First-principles data

Q: What does HSE06, on r2SCAN+rVV10's cells give for Cs2TlSbCl6 (Fm-3m)?
A: The pressure coefficient of the HSE06 band gap is -307.2 meV per GPa.

Q: What does r²SCAN give for ZnGa2O4 spinel?
A: The cell volume per atom is 10.3 Å³ per atom.

Task: estimate the GGA-PBE result for LiVBr3 (#167).
Answer: formation energy from the elements -1.04 eV per atom

Q: What does r²SCAN give for CuScS2 (#62)?
A: The calculated density is 3.94 g/cc, the energy above the convex hull of competing phases is 12 meV atom⁻¹ and the E_coh per atom is 4.94 eV per atom.

Task: estimate the r2SCAN+rVV10 result for CsZn4Sb3 (#123).
Answer: calculated density 5.79 g/cc, E_coh per atom 2.21 eV per atom and density of states at the Fermi level 0.13 per eV per atom

Task: estimate the r2SCAN+rVV10 result for Ca2EuPt3P3 (#189) (remark: the magnetic order is undecided).
Answer: largest atom-resolved magnetic moment 6.66 μ_B, net magnetization 0.43 T, absolute spin polarisation at the Fermi level 35 % and E(lowest non-FM order) − E(FM) 2 meV per magnetic atom

Q: What does r²SCAN give for CoFe3O6 (#33)?
A: The net magnetization is 0.00 Bohr magnetons per atom.

Task: estimate the HSE result for Ba2AcNbO6 (#225).
Answer: theoretical minimum direct band gap 4.60 eV

Q: What does GGA-PBE give for ScRh4Al8 (#139)?
A: The net magnetization is 0.00 Bohr magnetons per atom.

Task: estimate the GGA-PBE result for CsTl2Cl3 (#63).
Answer: calculated density 4.86 g/cc, energy above the convex hull of competing phases 23 meV atom⁻¹ and E_coh per atom 2.85 eV per atom

Q: What does r2SCAN+U give for K5V10O4F17 (#1)?
A: The calculated density is 3.73 g/cc and the energy above the convex hull of competing phases is 56 meV atom⁻¹.

Task: estimate the a fit to the RPA's screening (on r2SCAN's bands) result for KSi (I-43m).
Answer: inverse screening length 0.86 Å⁻¹

Task: estimate the r2SCAN+D4 result for PCl3 (#62).
Answer: lattice energy (E_latt) 43.1 kJ/mol

Q: What does HSE give for ZnSiSb2 (#122)?
A: The theoretical minimum direct band gap is 1.29 eV, the calculated density is 5.07 g/cc and the energy above the convex hull of competing phases is 44 meV atom⁻¹.

Q: What does r2SCANh give for Li3TlO2 (#129)?
A: The cell volume per atom is 11.4 Å³ per atom.

Q: What does r²SCAN give for Sr2FeCuAs2F2 (Pccm)?
A: The largest atom-resolved magnetic moment is 3.04 μ_B, the net magnetization is 0.00 T and the E(lowest non-FM order) − E(FM) is -315.5 meV per magnetic atom.

Task: estimate the r²SCAN result for Li5TaO5 (#82).
Answer: net magnetization 0.00 Bohr magnetons per atom

Task: estimate the r2SCAN+rVV10 result for calcite-type GaBO3 (#167).
Answer: incompressibility 220 GPa

Q: What does r²SCAN give for Mn3Cr2O8 (R-3m)?
A: The cell volume per atom is 11.0 Å³ per atom.

Q: What does GGA-PBE give for LuCuS2 (#14)?
A: The calculated density is 6.95 g/cc, the energy above the convex hull of competing phases is 46 meV atom⁻¹ and the E_coh per atom is 4.75 eV per atom.

Task: estimate the r2SCAN+U result for Cr3O4 (#71).
Answer: largest atom-resolved magnetic moment 2.71 μ_B, net magnetization 0.00 T, absolute spin polarisation at the Fermi level 0.0 % and E(lowest non-FM order) − E(FM) -88 meV per magnetic atom

Q: What does r²SCAN give for ordered K0.5Na0.5Cl (#166)?
A: The r2SCAN high-frequency relative permittivity is 2.37.

Task: estimate the r²SCAN result for Rb3InH6 (P21/c).
Answer: theoretical band-gap energy 2.32 eV

Q: What does r²SCAN give for CaCu3O4 (Pm-3n)?
A: The calculated density is 5.74 g/cc, the energy above the convex hull of competing phases is -17 meV atom⁻¹ and the E_coh per atom is 4.54 eV per atom.

Task: estimate the r²SCAN result for MgZrN2 (#141).
Answer: cell volume per atom 11.4 Å³ per atom

Task: estimate the r²SCAN result for Y5Si3 (P63/mcm).
Answer: calculated density 4.43 g/cc, energy above the convex hull of competing phases -54 meV atom⁻¹, E_coh per atom 5.11 eV per atom and density of states at the Fermi level 0.51 per eV per atom
Measurements on it find a density of 4.5 g/cm³ (D8_8).

Task: estimate the r²SCAN result for Ni2TaAl (Fm-3m).
Answer: theoretical band-gap energy 0.00 eV
Experiment gives it a band gap of 0 eV (Heusler, a metal, no gap).

Task: estimate the r2SCAN+rVV10 result for Cs2SrCl4 (#139).
Answer: calculated density 3.06 g/cc, energy above the convex hull of competing phases 41 meV atom⁻¹ and E_coh per atom 3.82 eV per atom

Task: estimate the GGA-PBE result for Na2MnVO4 (#7).
Answer: cell volume per atom 14.3 Å³ per atom

Q: What does r²SCAN give for FeCuBe4 (#216)?
A: The largest atom-resolved magnetic moment is 2.53 μ_B, the net magnetization is 0.00 T, the absolute spin polarisation at the Fermi level is 0.0 % and the E(lowest non-FM order) − E(FM) is -47 meV per magnetic atom.

Task: estimate the GGA-PBE result for LiSbO3 (#70).
Answer: calculated density 4.75 g/cc, energy above the convex hull of competing phases 66 meV atom⁻¹ and E_coh per atom 4.32 eV per atom

Q: What does PBE0 give for Ru2O5 (C2/c)?
A: The cell volume per atom is 10.5 Å³ per atom.